DFT results

crystal & case & functional & remark & smallest bond length d(O–Mo) [Å] & longest O–Mo bond length [Å] & surface–adsorbate O–Ga bond length [Å] \\
\hline
p(2×1)-O/Mo(110) (0.5 ML, threefold hollow) & surface O atom (bonded to 3 Mo, and to Ga of the adsorbate; 0.1 Å above the adsorbate-free surface's top heavy atom) beside intact adsorbed GaMe3, surface coverage 0.89 nm⁻² & r2SCAN+rVV10 & at best metastable, as a reacted form is lower & 2.08 & 2.11 & 2.04 \\